| Crystal | Space group | System | Functional | Remark | Result |
|---|---|---|---|---|---|
| (111)-oriented B33 PtZr surface | - | - | DFT (r2SCAN) | - | F adsorption energy (r2SCAN) -2.083 eV |
| monoclinic WCaSr2O6 | - | - | derived from a search for surface states (r2SCAN) | may differ on a face or cut of like energy | surface-to-bulk band gap ratio (semilocal DFT) 82 % |
| Y2MnSbO7 | Imma | - | DFT (r2SCAN) | - | mass per unit volume 5.80 g/cm³; energy above the lowest-energy combination of other phases 23 meV/atom; cohesive energy of the solid 5.89 eV/atom |
| orthorhombic rubidium triborate | P212121 | - | a learned potential, on slabs that it relaxed and DFT didn't | - | mean surface energy γ of the equilibrium morphology (slabs relaxed by ML force field, not by DFT) 0.56 J m-2; area fraction of the dominant facet family in the Wulff shape (MLIP-relaxed slabs, no DFT relaxation) 30 %; equilibrium crystal shape (ECS) flatness (slabs relaxed by ML potential, not DFT) 2.28; elongation of the Wulff construction from slabs optimized with a machine learning interatomic potential but not with DFT 1.23; equilibrium morphology sphericity (slabs optimised by ML potential, not by DFT) 0.79 |
| orthorhombic Cu2GeTeS2 | Imm2 | - | DFT (r2SCAN) | - | formation energy per atom -0.3 eV/atom |
| (010)-oriented monoclinic V3Sr2O9 surface | Cc | - | r2SCAN+U+rVV10 | - | γ_surf 0.9 J m-2 |
| BaSi6ON8 | Imm2 | (010) surface | DFT (r2SCAN) | - | γ_surf 2.3 J m-2 |
| (112)-oriented tetragonal Tl3Sr5 surface | I4/mcm | - | DFT (PBEsol) | - | γ_surf 0.5 J m-2 |
| rock salt tantalum(IV) carbide | Fm-3m | - | DFT (PBEsol) | - | calculated band-gap energy 0.0 eV |
| Cu8Zn7Mo12O48 | P1 | - | DFT (r2SCAN) | - | bulk modulus 72 GPa |
| cubic ordered Hg0.25Cd0.75Se | P-43m | - | r2SCAN+rVV10 | - | average volume per atom 29 Å3/atom |
| ZrPtSn | F-43m | (331) surface | DFT (r2SCAN) | may be polar | γ_surf 1.9 J m-2 |
| rhombohedral Ga4HgAs4Se | R3m | - | hybrid DFT (HSE06) | - | bulk modulus K at the HSE06 level 67 GPa; HSE06 shear modulus G 39 GPa; Young's modulus calculated with HSE06 98 GPa |
| LaSc17Ir6O36 | P1 | - | r2SCANh | - | total magnetic moment per atom 0.0 μ_B/atom |
| trigonal ordered Ge0.25Si0.75O2 | P3221 | F interstitial | r2SCAN, against HSE06's band edges | - | donor depth below Ec 5.56 eV; deepest defect level measured from the nearest band edge 2.00 eV; acceptor level position above Ev 2.00 eV |
| orthorhombic PdZr3C | Cmcm | - | DFT (r2SCAN) | - | total magnetic moment per atom 0.0 μ_B/atom |